DFT results

According to DFT-HSE06, the (101) surface of Tl2SeCl2Br4 [I4/m] (11.6 Å film) has a calculated direct gap Eg,dir of 2.793 eV.

At the DFT-HSE06 level, AlCoIrTi (110) [P4mm] (d_slab = 10.6 Å) shows a calculated VBM–CBM gap of 0.00 eV.

At the DFT-r2SCAN level, OsBaF6 (11-20) [R-3] (d_slab = 3.7 Å) shows a maximum local spin moment of 1.176 Bohr magnetons.

At the PET-OMAD-S (machine-learned potential) level, Pb6Se5Te [P-3m1] shows an enthalpy of formation of -0.50 eV per atom.

According to DFT (LDA), neutral antisite Ni on the Pt sublattice (NiPt) in Al4Ni3Pt [I4/mmm] (periodic cell with 32 atoms) has an electronic DOS in a window of about ±0.4 eV centered on the Fermi energy of 0.420 states/eV per atom.

According to DFT-HSE06, BiLuSr2O6 (010) [P21/c] (d_slab = 8.9 Å) has a VBM depth below vacuum of 6.48 eV.

At the DFT-HSE06 level, BaMgSiS4 [P21/m] shows a unit-cell edge length a of 6.093 Å, a unit-cell edge length b of 6.826 Å and a cell length c of 8.350 Å.

According to DFT-r2SCAN, Pd8Au [C2/m] has a unit-cell edge length a of 9.224 Å, a unit-cell edge length b of 8.342 Å, a cell length c of 3.946 Å, a D_calc of 12.68 g/cm^3, a mean nearest-neighbour distance of 2.763 Å and a mean interatomic distance between gold and its 12 nearest neighbouring atoms of 2.795 Å.

According to DFT (LDA), a two-dimensional crystal of Co2MnSe6 [C2/m] (1 ML) has an electronic DOS in a window of about ±0.2 eV centered on the Fermi energy of 0.436 states/eV per atom, a spin polarization near the Fermi level of 4.71 % and a maximum local spin moment of 2.876 Bohr magnetons.

At the DFT-r2SCAN level, neutral antisite Ta on the Mo sublattice (TaMo) in MoTaZr2C4 [P1] (vs. pure elements, 32 atoms/cell) shows an E_f of -1.81 eV.

At the HISS+SOC level, Cs5HBr4 (001) [I4/mmm] (d_slab = 17.6 Å) shows a VBM depth below vacuum of 4.75 eV.

According to PET-OMat-S (machine-learned potential), the neutral Ag vacancy (VAg) in AgLaOSe [P4/nmm] (vs. pure elements, 32 atoms/cell) has an E_f of 0.16 eV.

In experiments on ZrCaO3 (Pnma), the formation enthalpy is -1766.9 kJ/mol (298 K). At the r2SCAN+D3(BJ) level, ZrCaO3 [Cmcm] shows an enthalpy of formation of -3.59 eV per atom.

According to r2SCAN+rVV10, AlNi7 (100) [I4/mmm] (d_slab = 5.2 Å) has a calculated VBM–CBM gap of 0.00 eV.

According to DFT-r2SCAN, ordered PdGe0.5Si0.5 (110) [P4mm] (d_slab = 9.6 Å) has an electron work function of 4.70 eV.

According to MS-PBEl, Al6Ta5 [Cmmm] (remark: doubtful: it includes the strain energy of another functional's geometry) has an enthalpy of formation of -0.17 eV per atom.

At the DFT-r2SCAN level, In5PAs4 [I4/mmm] shows an enthalpy of formation of -0.14 eV per atom.

According to rVV10, the (100) surface of BaIrCu [C2/m] (5.3 Å film) has an electron work function of 2.66 eV.

At the DFT-HSE06 level, CaCO3-IIIb (100) (d_slab = 8.7 Å) shows a calculated VBM–CBM gap of 5.97 eV.

According to DFT-r2SCAN, CuBaAsS4 [I-4] has a calculated maximum gap around the Fermi energy of 1.332 eV and a calculated energy separation between the highest filled and lowest empty states of 1.332 eV.

According to DFT-PBEsol, TiVWFeCo8 [Cm] has an electronic DOS in a window of about ±0.4 eV centered on the Fermi energy of 1.214 states/eV per atom and a mixing energy relative to TiVWCo9 and TiVWFe9 in the R3m structure of 3.498 meV/atom.

According to DFT-r2SCAN, WV3 (001) [Cmcm] (d_slab = 8.5 Å) has a mean nearest-neighbour distance of 2.521 Å, a distance between the top and bottom atomic planes of the slab of 6.319 Å and a smallest interatomic separation of 2.499 Å.

At the DFT-r2SCAN level, the neutral S vacancy (VS) in CaSO4 [I41/a] (periodic cell with 24 atoms) shows a calculated maximum gap around the Fermi energy of 2.829 eV and a calculated energy separation between the highest filled and lowest empty states of 0.714 eV.

According to DFT-r2SCAN, neutral antisite Li on the Ca sublattice (LiCa) in CaLiAs [P4/nmm] (vs. pure elements, 24 atoms/cell) has an E_f of 1.87 eV.